Calculated properties

r2SCAN on r2SCAN+rVV10 geometries predicts that a surface Ge atom (bonded to 3 Ge, and to O of the adsorbate; 1.7 Å below the adsorbate-free surface's top heavy atom) beside reacted CO (turned into CHO2 (with OH from the slab, on Ge)) on Ge(100)-(2×1), with one OH and one H on each dimer, and every OH on the same side of the row (coverage 0.78 per nm²) (remark: other products may be lower) has a ground-state QTAIM charge of Ge of 0.54 e and a QTAIM charge of Ge in the presence of the core hole, including the hole's charge of 0.32 e. RPBE//r2SCAN+rVV10 predicts that the reaction O-SiH3* + iPrOH → O-SiH2(OiPr)* + H2 (co-reactant's ligand exchange; following O-H* + SiH3(NiPr2) → O-SiH3* + HNiPr2; the grafted Si is bonded to one O of the surface) on hydroxylated α-cristobalite SiO2(101) (single silanols, 4.9 OH/nm²) (A_cell = 1.63 nm²) (remark: not checked against measurements) has an E_ads before reaction (negative = bound) of -0.35 eV, a net energy change from isolated reactants to isolated products of -0.77 eV, a ΔE (separated reactants → adsorbed products, before desorption) of -0.77 eV and a desorption energy of the gas-phase product of 0.00 eV. r2SCAN+rVV10 with HSE06 band edges gives Au on Sb's site in stibnite Sb2S3 [Pnma] (on the 4c site with 6 S neighbours at a mean 2.84 Å) (remark: spin-orbit coupling matters here, and is left out; less sure for a partly filled d or f shell; a charge may not be stable) an ε(0/2+) − Ev of 0.26 eV and an Ec − ε(0/2+) of 1.57 eV. r²SCAN gives a substitutional Re impurity at the In site in cubic In2O3 (6-fold O-coordinated In site, mean distance 2.19 Å, total magnetic moment 1 μB for q = +3 and 2 μB for q = +2) (remark: the host also self-traps holes; from an extrapolated curve; such barriers missed their lab check, and real ones can be far lower) a classical h⁺ capture barrier (CCD curve crossing, q_initial = +2) of 0.00 eV and a Marcus barrier for hole capture in charge state +2 of 0.00 eV. r²SCAN predicts that cubic Mo3Si [#223] (Cr3Si-type, (001)[010] shear, other stress components relaxed) (remark: past the first instability in r2SCAN) has a shear stress based on instantaneous area at a shear strain γ of 31.5% of 23.8 GPa, a shear stress based on instantaneous area at a shear strain γ of 35% of 24.1 GPa, a shear stress based on instantaneous area at a shear strain γ of 38.5% of 23.8 GPa and a shear stress based on instantaneous area at a shear strain γ of 42% of 22.8 GPa. r²SCAN gives the Na-Al pair (Na_Mg–Al_Mg) in MgO (charge 0, atom: Al with 6 O at 1.94 to 2.01 Å, part of the defect) an Al Bader charge q (ground state) of 2.51 e. RPBE//rev-vdW-DF2 gives O3 on Ru(0001) with 2.0 TMM nm⁻² preadsorbed (1.02 nm² cell, tmm: trimethylenemethane) (remark: the same calculation in rev-vdW-DF2 missed its lab check on clean surfaces; an adsorbed state may be short-lived; it may split as it lands) a chemisorption or physisorption energy (negative if bound) of -1.91 eV. r²SCAN gives Al on Ga's site in wurtzite GaN [P63mc] (charge 0, C3v symmetry, atom: the defect's Al, with 4 N as neighbours) a highest single-atom vibrational wavenumber with all other atoms frozen of 468 1/cm, a second-highest vibrational wavenumber from the single-atom partial Hessian (all other atoms frozen) of 467 1/cm and a ν̃_E (softest axis, all other atoms fixed) of 453 1/cm. r²SCAN predicts that an In atom (bonded to 5 O; 3.73 Å from the defect) at an O vacancy holding one H (charge +1; as H on metal; the missing O was bonded to 2 In, 1 Ga and 1 Zn; nearest metals Ga at 2.1 Å, In at 2.2 Å, Zn at 2.3 Å, In at 2.9 Å and Ga at 3.5 Å) in amorphous multicomponent oxide with In, Ga and Zn cations in a mole ratio of 2:3:1 (remark: not checked against measurements; a learned potential made the glass; without the cell's charged background, about 0.2 eV higher per unit of positive charge; with the core hole its sign may differ) has an initial-state ΔBE(In 1s) vs. the In mean in the defect-free film of -0.04 eV and an In 1s binding energy shift in the initial-state approximation, relative to the same atom without the defect of 0.04 eV. HSE06 band edges on the r2SCAN+rVV10 line-up predicts that a slab of hexagonal wurtzite ZnO(0001) in contact on both sides with the Mo-terminated surface of short-circuited MoN(0001) electrodes (8 cation planes thick, NiAs-type MoN strained to fit the film, single domain) (remark: this method missed its lab check; an interface reacted; a band edge is near the Fermi level in r2SCAN+rVV10, so carriers may spill into the film) has an n-type Schottky barrier with polarisation pointing away from the interface of -0.35 eV, an n-type SBH (polarization into the interface) of -0.58 eV, a p-type SBH (polarization away from the interface) of 2.90 eV and a φBp at the interface where P points from the film into the electrode of 3.13 eV. r²SCAN gives a Zn atom (bonded to 4 O; 2.73 Å from the defect) at an O vacancy (charge +2; the missing O was bonded to 2 In and 2 Zn; nearest metals In at 2.1 Å, In at 2.2 Å, Zn at 2.4 Å, Zn at 2.7 Å and Zn at 3.3 Å) in amorphous ternary oxide containing indium and zinc in a mole ratio of 1 to 1 (remark: not checked against measurements; a learned potential made the glass; without the cell's charged background, about 0.2 eV higher per unit of positive charge; with the core hole its sign may differ) an initial-state ΔBE(Zn 1s) vs. the Zn mean in the defect-free film of 0.60 eV and a Zn 1s binding energy shift in the initial-state approximation, relative to the same atom without the defect of 0.46 eV. GGA-PBEsol predicts that an ordered alloy formed by replacing 1 out of every 16 Mo atoms with Au in Mo [#229] (charge-neutral Mo15Au cell with Pm-3m symmetry, uniaxial tensile loading along [100], all other stress components relaxed to zero) (remark: not checked against measurements; earlier instabilities weren't tested) has a theoretical tensile strength, taken at the first true-stress peak of 20.3 GPa, an engineering tensile strain at peak stress of 11.2 % and a Δσ_ideal/σ_ideal(pure host) of -32.5 %. HSE06-D3(BJ)//r2SCAN+rVV10 gives the etch step (*Si)2SiCl2 + Cl(g) → (*Si)SiCl3 + *Si• (Cl• breaking the Si-Si back bond; once the site has reacted with 1 Cl2) on Si0.5Ge0.5(100) 2×1 with a single Cl bonded to each dimer atom (initial Si coordination: Cl at 2.04, Cl at 2.06, Si at 2.33, Si at 2.34 Å, lateral cell area 1.22 nm²) (remark: not checked against measurements; includes the strain of a crowded layer; one random arrangement of the alloy; without the halogen atom's spin-orbit coupling) a reactant adsorption energy before reaction (negative means binding) of -0.31 eV. DD-r2SCAN gives P on In's site next to P on In's site in zinc-blende InP [F-43m] (in its lowest form at each charge) a lowest principal value of the elastic dipole tensor for q = +2, EF = E_VBM (positive = expansive) of -18.9 eV, an elastic dipole tensor, middle principal component, q = +2, EF at VBM, positive if the defect expands the lattice of -18.1 eV and a largest principal elastic dipole component, q = +2, Fermi level referenced to and set at the VBM (positive sign for lattice dilation) of 1.1 eV. r2SCAN on HSE06 geometries gives the Sr-Sr pair (Sr_Hf–Sr_Hf) in orthorhombic HfO2 [#29] (charge 0, spin 1, about C1 symmetry, nucleus: Hf with 7 O at 2.02 to 2.27 Å, 4.01 Å from the atom with the most spin) (remark: the electron may be partly the host's own) a site spin magnetisation (Voronoi-cell integration) of 0.010 electrons. LC-ωPBE-D3(BJ)/SMD//B3LYP-D4 gives the aqueous cleavage of the Si-N bond of SiF3-NHSiF3 (a cluster model of silicon nitride) by HF with H3O⁺ (3 further explicit waters, etchant at 1 mol/L, its parts already together, associative path) (remark: this method missed its lab check; the change with temperature is unreliable; rough, as its top isn't a saddle; ωB97M-V's Si-N barriers are far below those from measured etch rates) a log10 of the Eyring rate constant per bond (s⁻¹) at 80 °C and 1 M preassociated etchant of 6.6. rev-vdW-DF2 predicts that an ordered monolayer of the sulfonic acid C6H6O3S (R-SO3H → RSO3* + ½ H2, R = phenyl) on bare Ag(111) (4.63 molecules per nm², 2 per cell) (remark: this kind of calculation missed its lab check; such changes were mostly too negative) has a work function change upon coating of -1.12 eV. TASK predicts that Pt on Si's site with added H near the interface of HfO2/SiO2 on Si0.75Ge0.25(001) strained to Si (3.1 Å into the Si0.75Ge0.25 from interface 1, the upper (001) face of Si0.75Ge0.25 against SiO2) (remark: one site in one model; one charge is only metastable; not checked against measurements) has an E(+1/0) − EV, with EV of Si0.75Ge0.25 of -0.13 eV and an E(-1/-2) − EV, with EV of Si0.75Ge0.25 of 1.16 eV. LAK on r2SCAN geometries predicts that a Ga atom (bonded to 4 O; 2.97 Å from the defect) at interstitial H (charge -1; as H on metal; nearest metals Ga at 1.5 Å, Ga at 2.4 Å, Ga at 2.6 Å, Ga at 3.0 Å and Ga at 3.1 Å) in amorphous ternary oxide containing gallium and zinc in a mole ratio of 5 to 1 (remark: such values missed their lab check; a learned potential made the glass; usually not the lowest form at this charge) has a ⁷¹Ga quadrupolar coupling constant C_Q of 10.9 MHz. rev-vdW-DF2 gives CH3CH2CHCH2 on Rh(100) (remark: this method missed its lab check) a chemisorption or physisorption energy (negative if bound) of -1.53 eV and a formation energy (reference species: CH4(g), H2(g)) of 1.94 eV. HSE06 on r2SCAN geometries predicts that an O atom (bonded to 2 In, 1 Ga and 1 Zn; 2.76 Å from the defect) at an O vacancy (charge 0; the missing O was bonded to 1 In and 2 Ga; nearest metals Ga at 1.1 Å, Ga at 1.7 Å, In at 2.6 Å, In at 3.0 Å and Zn at 3.3 Å) in amorphous multicomponent oxide with In, Ga and Zn cations in a mole ratio of 2:1:1 (remark: such values missed their lab check; a learned potential made the glass; the sign means little, as η is near 1) has a ¹⁷O quadrupole coupling constant (C_Q) of -3.48 MHz. rev-vdW-DF2 with HSE06 band edges gives a substitutional Mn impurity at the Al site in CuAu-I Ga0.5Al0.5As (ordered compound, μi set to the pure elements) (remark: not checked against measurements) a formation energy with the Fermi level at midgap of 1.53 eV and an energetically most favorable charge state, Fermi level halfway between VBM and CBM of -1 e. LAK on r2SCAN geometries predicts that an O atom (bonded to 1 In and 2 Zn; 2.97 Å from the defect) at interstitial H (charge -1; as H on metal; nearest metals In at 1.8 Å, In at 1.9 Å, Zn at 2.9 Å, In at 3.0 Å and In at 3.2 Å) in amorphous ternary oxide containing indium and zinc in a mole ratio of 2 to 1 (remark: such values missed their lab check; a learned potential made the glass; usually not the lowest form at this charge) has a ¹⁷O quadrupole coupling constant (C_Q) of 4.46 MHz. r²SCAN gives a Ga atom (bonded to 5 O; 3.23 Å from the defect) at an O vacancy holding one H (charge +1; as H on metal; the missing O was bonded to 1 In, 1 Ga and 1 Zn; nearest metals Ga at 2.1 Å, Zn at 2.1 Å, In at 2.7 Å, Ga at 2.7 Å and Zn at 3.1 Å) in amorphous multicomponent oxide with In, Ga and Zn cations in a mole ratio of 1:4:1 (remark: not checked against measurements; a learned potential made the glass; without the cell's charged background, about 0.2 eV higher per unit of positive charge; with the core hole its sign may differ) an initial-state ΔBE(Ga 1s) vs. the Ga mean in the defect-free film of 0.04 eV and a Ga 1s binding energy shift in the initial-state approximation, relative to the same atom without the defect of 0.12 eV. rev-vdW-DF2 on r2SCAN+rVV10 geometries predicts that single In atom on freestanding 1H-phase WSe2 monolayer with both Se atoms removed from each of two neighbouring columns (remark: the same calculation in r2SCAN+rVV10 missed its lab check; the highest hop lies on one face, not in the crossing) has an energy at the through-sheet saddle point with respect to an adatom on the defect-free sheet of -0.20 eV. PBEsol on HSE06 geometries gives the Ta-Al pair (Ta_Hf–Al_Zr) in ordered Hf0.5Zr0.5O2 [#7] (ferroelectric orthorhombic phase with alternating (001) planes of Hf and Zr, q = +1, S = 1/2, near-C1 symmetry) (remark: a lower, rearranged state exists) a combined contribution of all aluminum atoms to the net spin magnetisation of -0.01 electrons, a combined contribution of all hafnium atoms to the net spin magnetisation of -0.01 electrons, a combined contribution of all oxygen atoms to the net spin magnetisation of 1.02 electrons, a combined contribution of all tantalum atoms to the net spin magnetisation of 0.00 electrons and a combined contribution of all zirconium atoms to the net spin magnetisation of -0.01 electrons. r2SCAN+rVV10 predicts that a shorted capacitor of tetragonal (P4mm) PbZr0.5Ti0.5O3 (001) between VN(001) electrodes (17 cation planes thick, ending in PbO, ordered alloy, rock-salt VN strained to fit the film, abrupt single-domain model, planes counted from the interface that the polarization points away from) (remark: not checked against measurements) has an out-of-plane component of the cation–anion relative polar displacement for cation layer 1 of 0.61 angstrom, an out-of-plane component of the cation–anion relative polar displacement for cation layer 2 of 0.40 angstrom, an out-of-plane component of the cation–anion relative polar displacement for cation layer 3 of 0.52 angstrom, an out-of-plane component of the cation–anion relative polar displacement for cation layer 4 of 0.38 angstrom, an out-of-plane component of the cation–anion relative polar displacement for cation layer 5 of 0.52 angstrom and an out-of-plane component of the cation–anion relative polar displacement for cation layer 6 of 0.38 angstrom. HSE gives a Si-site vacancy close to the SiO2/Si0.5Ge0.5(001) interface with relaxed Si0.5Ge0.5 (distance into Si0.5Ge0.5 from interface 2: 8.9 Å, first coordination shell of 2 Ge and 2 Si) (remark: one site in one model; one charge is only metastable; a nearby site is lower; a lower state of another sort isn't counted; this method missed its lab check) a trap energy ET − Ev in Si0.5Ge0.5 band-edge reference, vertical transition -3 → -4 of 1.49 eV, a Franck-Condon relaxation energy in charge state -4 after the vertical transition from -3 of 0.18 eV, a trap energy ET − Ev in Si0.5Ge0.5 band-edge reference, vertical transition -4 → -3 of 1.19 eV, a Franck-Condon relaxation energy in charge state -3 after the vertical transition from -4 of 0.11 eV and a mass-weighted distortion ΔQ (-3/-4) of 3.0 amu^½ Å. HSE predicts that migration of the Pd interstitial in zircon (ZrSiO4) (path: the lowest for long-range travel along one line, charge 0) (remark: not checked against measurements) has an E_mig of 0.03 eV. ωB97X-D3(BJ) predicts that the reactant complex of the gas-phase abstraction Ru(Me-amd)2(CO)2 + CH3 → Ru(CH3NC(CH2)NCH3)(Me-amd)(CO)2 + CH4 (doublet; Me-amd: N,N'-dimethylacetamidinate) has an entropy minus the summed entropies of the isolated reactants, all at 1 bar and 298 K of -100.4 J/(mol K), a Hirshfeld fragment charge (first reactant) of 0.00 e and a net unpaired spin population on the atoms from the first reactant of 0.02. r²SCAN gives interstitial H in amorphous In-Si-Zn oxide (In:Si:Zn = 3:1:2) (charge -1, as a hydroxyl whose O is bonded to In at 2.15 Å, In at 2.26 Å, with the next O 1.96 Å from H) (remark: a learned potential made the glass; this method's wavenumbers just missed their lab check) an O-H stretching frequency in the harmonic approximation of 3614 1/cm, a length of the O–H bond of 0.970 angstrom and a Bader charge of the hydrogen atom of 0.58 e. HSE06 on r2SCAN+rVV10 geometries gives flat-constrained layered hexagonal Zn0.67Mg0.33O with 4.17% Se substitution on the anion sublattice (fully relaxed, single Zn32Mg16O46Se2 SQS) (remark: this method missed its lab check) a computed E_gap (counting any defect levels) of 2.63 eV.